r2SCAN run on niobium molybdenum telluride (NbMoTe4), two-dimensional crystal finished: work function = 4.99 eV
optB86b-vdW run on L21 TiNi2In, under biaxial strain of +1.5% in the (001) plane, other dimensions fixed finished: mean density of states in a window of roughly ±0.2 eV centred on E_F = 0.909 states/eV per atom, Fermi-surface average of v_F = 2.781 10⁵ m/s
EAM (force field) run on orthorhombic Co-Pt-Ni compound CoPt2Ni (Pmmm) (remark: without LO-TO splitting) finished: highest-frequency Γ mode without LO–TO splitting = 245 cm^-1
PBE run on GeSiO4 (C2), +1% biaxial strain in the (010) plane finished: strain-induced change in total energy = 0.712 meV/atom, ⟨σ_∥⟩ (tension positive) = 0.919 GPa
PBEsol run on monoclinic Ru-Co compound RuCo (Cm), ε_[001] = -1.5%, uniaxial finished: lattice parameter a = 11.05 Å, length of lattice vector b = 2.579 Å, cell parameter along the c axis = 5.043 Å, mass density = 11.39 g cm⁻³, mean NN distance = 2.478 Å, shortest Co nearest-neighbour distance = 2.459 Å
PBEsol run on orthorhombic Au-Cu-Sn compound AuCuSn8 (C222), uniaxially strained by +2% along [100], zero transverse strain finished: mean NN distance = 2.786 Å, shortest Au nearest-neighbour distance = 2.867 Å, longest Au bond length in the first coordination shell = 2.918 Å
PBEsol run on trigonal Cd4Hg2SeTe5 (P3m1), +2.4% (0001) biaxial strain finished: strain-induced change in total energy = 8.090 meV/atom, ⟨σ_∥⟩ (tension positive) = 1.657 GPa
PBE run on face-centered cubic Pd finished: c44 = 70.44 GPa [measured: C44 = 71.37 GPa (single crystal, 293 K, ultrasonic)]
PBE run on rhombohedral HfGeSi4N8 (R3m) finished: calculated lowest direct band-gap energy E_dir = 1.461 eV
PBE run on tetragonal YSi2NbO8 (I-4m2) (remark: without LO-TO splitting) finished: highest-frequency Γ mode without LO–TO splitting = 1023 cm^-1
LAK run on monoclinic ordered Sn0.25Ge0.75Se (C2/m) (remark: doubtful: it includes the strain energy of another functional's geometry) finished: formation energy = -0.07 eV per atom
PBEsol+D3(BJ) run on CdI2-type SnSe2, +1% (0001) biaxial strain (remark: without LO-TO splitting) finished: highest-frequency Γ mode without LO–TO splitting = 238 cm^-1
PBEsol run on hexagonal yttrium cadmium indium oxide (YCd2InO5) (P6_3/mmc) (remark: without LO-TO splitting) finished: highest-frequency Γ mode without LO–TO splitting = 556 cm^-1
PBEsol run on CrOBr, two-dimensional crystal, both in-plane lattice constants changed by -1.5% finished: directionally averaged hole effective mass (harmonic mean) = 0.525 mₑ, maximum site-projected spin moment = 2.362 μB, strain-induced change in total energy = 5.373 meV/atom, average in-plane stress (tensile positive) = -2.850 N/m
PET-MAD-S 1.6 (machine-learned potential) run on tetragonal yttrium scandium indium nitride (YSc2InN4) (I4/mmm) finished: compression modulus = 182 GPa
r2SCAN run on rhombohedral Mn4O3S3 (R32), +1.5% (0001) biaxial strain finished: calculated electronic band gap = 0.22 eV